the reaction Ir(CH2CHCH2)2(CH2CHCH)* → Ir(CH2CHCH2)2* + CH2CHCH* on Ir(100) was studied in r2SCAN+rVV10//rev-vdW-DF2 (remark: this method puts whole depositions too far uphill), where its reaction energy (each species adsorbed separately) equals -0.86 eV.
Within r2SCAN+rVV10, interstitial O near the interface of amorphous SiO2 on monolayer MoS2 (0.2 Å into the monolayer MoS2 from interface 1, bonded to 1 S at charge 0, bonded to 1 S at charge -2, Fermi level at the VBM of monolayer MoS2, against O2 molecules) (remark: one site in one model; includes a wider rearrangement of the stack; not converged with the cell's size; not checked against measurements) is found to have a formation energy (charge -2) of 3.20 eV.
Within r2SCAN+rVV10 on r2SCAN geometries, interstitial Mo in amorphous TiSi2O6 (charge +2, Fermi level at mid-gap, mean over cells' lowest sites) (remark: not checked against measurements; a learned potential made the glass) is found to have a solution energy (against bulk Mo) of 0.80 eV and a solution energy (against a free Mo atom) of -5.19 eV.
one molybdenum atom incorporated on the niobium sublattice of NbSi2 at 0.7 Å below the silicon-terminated (10-12) face was studied in rev-vdW-DF2, where its distance from Mo to the nearest Nb equals 3.12 Å.
Within HSE06 + one-dimensional multiphonon theory, C on O's site next to a vacancy of O in beta-Ga2O3 (space group C2/m) (on the O site with 4 Ga neighbours at a mean 2.01 Å and the O site with 3 Ga neighbours at a mean 1.87 Å, net spin 1 μB at charge +3 and 0 μB at charge +2) (remark: one charge is never the lowest (negative U); the pair isn't bound at some charges; the host also self-traps holes; the repulsion is overstated; such values missed their lab check badly, and real capture can be far faster) is found to have a direct multiphonon capture cross-section at 300 K (hole capture at charge +2) of 3.9e-23 cm², a direct multiphonon capture cross-section at 450 K (hole capture at charge +2) of 5.4e-22 cm², a direct multiphonon capture coefficient at 300 K (hole capture at charge +2) of 2.4e-16 cm³/s and an activation energy of the capture cross-section near 300 K (hole capture at charge +2) of 0.18 eV.
Ga on Al's site near the interface of amorphous Al2O3 on amorphous InGaZn4O7 (1.8 Å into the amorphous Al2O3 from interface 2, at a site bonded to 5 O) was studied in HISS (remark: one site in one model; involves a charge at which the stack's own anions bond to each other; not converged with the cell's size; the same calculation in HSE06 missed its lab check), where its transition level above valence band of amorphous InGaZn4O7 (+2/0) equals 1.13 eV.
Hf0.5Zr0.5O2 in the tetragonal P42/nmc structure with Ho replacing 12.5% of the cations, charge-balanced by vacancies on 3.12% of the O sites (stress-free, one quasi-random Hf14Zr14Ho4O62 cell) was studied in r2SCAN meta-GGA (remark: the same calculation in r2SCAN+rVV10 missed its lab check), where its energy relative to the polar Pca21 phase equals -8.4 meV per formula unit.
the gas-phase dissociative ionization e⁻ + Zr(NCO)(NMe2)3 → Zr(NMe2)3 + NCO⁺ + 2 e⁻ was studied in B2GP-PLYP-D3(BJ)//ωB97X-D3(BJ) (remark: not checked against measurements), where its thermochemical threshold energy at 0 K equals 17.37 eV.
A Si atom (bonded to 3 O at 1.62 to 1.68 Å and 1 Si at 2.46 Å; 1.4 Å from the defect's centre; 3.5 Å into the amorphous SiO2 from the electrode's outer plane) at an O vacancy (3.9 Å into the amorphous SiO2 from the electrode's outer plane) in a stack of amorphous SiO2 between TiN(001) electrodes with 1.7 more O per nm² was studied in LAK ΔSCF on r2SCAN geometries (remark: atoms' shifts narrowly missed their lab check; one small model of the interface; the frozen core made Si's shifts 12% too large in test molecules), where its core-level Si 2p binding-energy shift (relative to the same atom without the defect) equals -0.76 eV.
Within transition-state theory on HSE06-D3(BJ)//r2SCAN+rVV10, the reaction Ga(CH3)2* → GaCH3* + CH3* (decomposition of an adsorbed fragment; the group's CH3 moves to a surface Ge atom that is three or more bonds from its site, and its Ga atom bonds to a surface Ge atom that is two bonds from its site) at the two atoms of one dimer (Ge-Ga(CH3)2 and Ge-CH3) on (001)-(2×1) surface of Ge, clean away from the reaction site (2.56 nm² cell) (remark: r2SCAN+rVV10 missed its lab check on barriers; may be too high, as neighbouring dimers tilt alike at a saddle) is found to have a log10 of the rate constant of crossing the barrier in s⁻¹ (300 °C) of 7.1, a log10 of the rate constant of crossing the barrier in s⁻¹ (400 °C) of 7.8 and a log10 of the rate constant of crossing the barrier in s⁻¹ (500 °C) of 8.4.
Within transition-state theory on RPBE//r2SCAN+rVV10, the etch step SF6(g) → 2 F (each on 2 Ni) + SF4 (on 2 Ni), where the SF4 is held only through its F, with no bond from its S to the surface (SF6 breaking its S-F bond) on clean Ni(100) surface (0.96 nm² cell) (remark: not checked against measurements) is found to have a log10 of the rate of crossing the barrier in s⁻¹ (from the gas at 1 Torr, per free site, 25 °C) of -5.9, a log10 of the rate of crossing the barrier in s⁻¹ (from the gas at 1 Torr, per free site, 250 °C) of -1.6 and a log10 of the rate of crossing the barrier in s⁻¹ (from the gas at 1 Torr, per free site, 600 °C) of 1.0.
a short-circuited TiN(111)/Hf0.5Zr0.5O2(001)/TiN(111) capacitor with a polar Pca2_1 film and Ti-terminated electrodes (8 cation planes thick, ordered alloy, rock-salt TiN strained to fit the film, abrupt single-domain model, polarization counted from cubic fluorite, with Ta in place of the metal of the electrode's first plane at its top interface, at the bottom electrode) was studied in RPBE on r2SCAN+rVV10 geometries (remark: the same calculation in r2SCAN+rVV10 missed its lab check; includes any change in the interface's bonding), where its change in the electron barrier on polarization switching (pointing away from the electrode minus toward it) equals 0.50 eV.
The silicon-germanium pair (Si_Zr–Ge_Zr) in m-ZrO2 (charge +1, spin 1/2, about C1 symmetry, nucleus: Zr with 7 O at 2.00 to 2.44 Å, 2.12 Å from the atom with the most spin) was studied in PBEsol on HSE06 geometries, where its quadrupole coupling eQVzz/h of ⁹¹Zr equals 41.1 MHz and its net spin on the atom (in its Voronoi cell) equals -0.011 electrons.
Within r2SCAN molecular dynamics, the recoil ejection of Ge from the surface of Si0.5Ge0.5 (100) (2×1) dimer-reconstructed surface, one H per dimer atom, partly F-substituted (4.9 F/nm² in place of H) (kick along the outward normal to the Ge atom, which has 2 Ge-Si and 1 Ge-Ge bonds to the surface and lies 2.62 Å below the highest atom, 1.22 nm² cell at 0 K) (remark: not checked against measurements) is found to have an outward kinetic energy left to the Ge once it has escaped (estimated after a recoil of 7.486 eV) of 0.30 eV, an outward kinetic energy left to the Ge once it has escaped (estimated after a recoil of 7.741 eV) of 0.75 eV and an outward kinetic energy left to the Ge once it has escaped (estimated after a recoil of 8.276 eV) of 1.54 eV.
Within r2SCAN + transition-state theory, H interstitial in amorphous Sn-Zn-O (Sn:Zn = 1:1) (155-atom sample no. 4) (remark: a learned potential made the glass; the activation energy is too high, to judge by measurements on In-Ga-Zn oxides) is found to have a log10 of the defect's diffusivity in cm²/s (charge +1, at 100 °C) of -16.8, a log10 of the defect's diffusivity in cm²/s (charge +1, at 200 °C) of -13.7, a log10 of the defect's diffusivity in cm²/s (charge +1, at 300 °C) of -11.7 and a log10 of the defect's diffusivity in cm²/s (charge +1, at 400 °C) of -10.3.
Si(OH)3-Si(SiH3)2GeH3 as a SiGe cluster model, Si-Si bond oxidized by HO2⁻(aq) (3 further explicit waters, etchant at 1 mol/L, multistep oxidation) was studied in ωB97M-V/SMD//B3LYP-D4 (remark: this method missed its lab check), where its Gibbs energy of the reactant complex relative to the separated reactants (25 °C) equals -17.3 kJ/mol, its Gibbs energy of the first transition state relative to the separated reactants (Si-O forms, 25 °C) equals 17.8 kJ/mol, its Gibbs energy of the intermediate relative to the separated reactants (adduct, 25 °C) equals -9.0 kJ/mol, its Gibbs energy of the second transition state relative to the separated reactants (Si-O forms, Si-Si breaks, O-O breaks and 2 H transfers, 25 °C) equals 22.7 kJ/mol and its Gibbs energy of the product complex relative to the separated reactants (25 °C) equals -527.0 kJ/mol.
Within r2SCAN+rVV10 on rescaled PBEsol geometries, a large monolayer island on the (111) surface of Pt (space group Fm-3m) (unreconstructed, Wulff shape at 0 K from the A step (close-packed, with a square microfacet), the B step (close-packed, with a triangular microfacet) and the open step along [11-2]) (remark: this method missed its lab check; run without spin, though a magnetic state lies lower) is found to have a ratio of the island's greatest width to its least of 1.15, a share of the island's perimeter (taken by the A step) of 24 %, a share of the island's perimeter (taken by the B step) of 76 % and a share of the island's perimeter (taken by the open step along [11-2]) of 0.0 %.
Within DFT-LDA, polar orthorhombic (Pca21) Hf0.5Zr0.5O2 with Sc on 12.5% of the cation sites and compensating vacancies on 3.12% of the O sites (clamped to the polar phase's (001) plane at +2% biaxial strain, in its own lowest orientation, one quasi-random Hf14Zr14Sc4O62 cell) (remark: not checked against measurements) is found to have a shortest edge of the pseudocubic cell of 4.943 Å, a middle edge of the pseudocubic cell of 5.106 Å and a longest edge of the pseudocubic cell of 5.245 Å.
diffusion of the pair of substitutional Ag and a vacancy on Si sites along the (211) twin boundary in C11b MoSi2 was studied in RPBE (remark: not checked against measurements; may be too low, as the bulk's cell is small), where its segregation energy from the same defect in bulk MoSi2 (negative if bound) equals -3.11 eV.
Pca2₁ ZrO2 with 6.25% La on cation sites and 3.12% H on anion sites (stress-free, one quasi-random Zr30La2O62H2 cell, lowest unconstrained path found for polarization reversal in 32 formula units) was studied in DFT (PBEsol) (remark: not checked against measurements), where its switching barrier equals 37.1 meV per formula unit.
N at a vacancy of Pd near Pd on Al's site in trigonal Al3Pd2 (space group P-3m1, trigonal) (replacing one 2d Al atom) was studied in LAK + defect scattering theory (remark: not checked against measurements), where its residual resistivity in the dilute limit (averaged over directions) equals 35.8 μΩ cm per at.%.
Within HSE06 hybrid DFT, an Al atom (bonded to 1 H at 1.76 Å and 4 N at 1.94 to 1.99 Å; bonded to the added H; 4.0 Å into the Al0.25Ga0.75N from the interface at the N face (000-1) of Al0.25Ga0.75N) at interstitial H (charge -1; 4.6 Å into the Al0.25Ga0.75N from the interface at the N face (000-1) of Al0.25Ga0.75N) in a stack of Si3N4 on polar Al0.25Ga0.75N surfaces (remark: one small model of the interface) is found to have an intrinsic-atomic-orbital (IAO) charge of Al (ground state) of 1.03 e.
Pca2₁ HfO2 with 3.12% La on cation sites and 1.56% H on anion sites (stress-free, one quasi-random Hf31LaO63H cell, uniform polarization reversal with oxygen crossing the cation planes, through Pbcm) was studied in HSE06 on r2SCAN+rVV10 geometries (remark: not checked against measurements), where its switching barrier equals 193.9 meV per formula unit.
Within PBEsol on HSE06 geometries, the copper-tin pair (Cu_i–Sn_Hf) in baddeleyite-type HfO2 (charge 0, spin 1/2, about C1 symmetry, nucleus: Cu with 3 O at 1.97 to 2.03 Å, 1 Sn at 2.45 Å and 2 Hf at 2.75 Å, part of the defect, 2.45 Å from the atom with the most spin) (remark: transition-metal guests' couplings missed their lab check; this charge is never the stable one; the orbital term is left out, and may be large) is found to have an axial ⁶³Cu hyperfine coupling b (A∥ = a + 2b) of 30.4 MHz.
A vanadium substitutional on magnesium in Al2MgO4 spinel (space group Fd-3m, cubic) was studied in DD-RSH-CAM (remark: this method missed its lab check on levels), where its zero phonon line (hole capture at charge 0) equals 6.27 eV, its relaxation energy (hole capture at charge 0) equals 1.53 eV, its mean phonon energy (hole capture at charge 0) equals 86 meV, its lower bound on the Huang Rhys factor (hole capture at charge 0) equals 17.7, its classical barrier to nonradiative capture (hole capture at charge 0) equals 3.68 eV and its emission peak if radiative (hole capture at charge 0) equals 4.74 eV.
the gas-phase protolysis BHCl2 + H2 → BH2Cl + HCl was studied in PW6B95-D3(BJ)//ωB97X-D3(BJ) (remark: the same calculation in ωB97M-V missed its lab check on activation energies), where its activation enthalpy at 298 K (from separated reactants, singlet path) equals 137.9 kJ/mol.
a Si dangling bond backed by two Si and one Ge near the SiO2/Si0.5Ge0.5(001) interface, with the Si0.5Ge0.5 strained to Si (0.8 Å into the Si0.5Ge0.5 from interface 2, total charge 0, reaction: Si-H + H2O → Si-OH + H2) was studied in r2SCAN+rVV10 + transition-state theory with a kT/h prefactor (remark: one path at one site in one model; not checked against measurements), where its log10 of the zero-point-corrected forward rate per second (at 125 °C) equals -0.5, its log10 of the zero-point-corrected forward rate per second (at 400 °C) equals 5.2, its log10 of the zero-point-corrected reverse rate per second (at 125 °C) equals -4.2 and its log10 of the zero-point-corrected reverse rate per second (at 400 °C) equals 3.0.
Within RPBE//rev-vdW-DF2, the bond-breaking step C2H5* → CH3* + CH2* on the Al/Cu-terminated (101) slab of θ-CuAl2 is found to have an activation barrier from the adsorbed reactant of 2.09 eV.
Scandium diffusion via vacancies in cubic NbC (space group Fm-3m, cubic) (on Nb's site, paired with a vacancy of Nb) was studied in RPBE on r2SCAN geometries (remark: not checked against measurements; the ideal crystal is unstable in this method), where its solute-vacancy binding energy (positive if they attract) equals -0.07 eV.
The reaction Al-N + H2 → Al-H + H-N of one molecule with one Al-N bond in a-Al3O3N (at one 1.93 Å bond picked for a low product, with the attacked Al bonded to 2 O and 2 N, and the leaving N to 4 Al at angles of 100°, 107° and 107° to the bond) was studied in transition-state theory on r2SCAN+rVV10 (remark: not checked against measurements; a learned potential made the glass; other bonds change too; may be several orders of magnitude too high; the search is unsure in glasses with a metal; no tunnelling or back reaction), where its log10 of the rate constant in s⁻¹ (once the molecule is beside the bond, 25 °C) equals -4.8 and its log10 of the rate per bond in s⁻¹ (in equilibrium with the gas at 1 bar, 25 °C) equals -35.8.
gaseous NiF (name: nickel monofluoride) was studied in binary-encounter-Bethe (BEB) theory on Hartree-Fock orbitals with an ωB97M-V threshold (remark: not checked against measurements), where its electron-impact ionization rate coefficient (Maxwellian electrons, kT = 2 eV) equals 8.7e-17 m³/s and its electron-impact ionization rate coefficient (Maxwellian electrons, kT = 3 eV) equals 7.3e-16 m³/s.
Within r2SCAN on HSE06 geometries, the hydrogen-aluminum pair (H_i–Al_Si) in tetragonal ZrSiO4 (space group I41/amd, tetragonal) (charge +1, spin 1/2, about C1 symmetry) is found to have a net spin on all the Al atoms of -0.01 electrons, a net spin on all the H atoms of 0.00 electrons, a net spin on all the O atoms of 1.04 electrons, a net spin on all the Si atoms of -0.01 electrons and a net spin on all the Zr atoms of -0.03 electrons.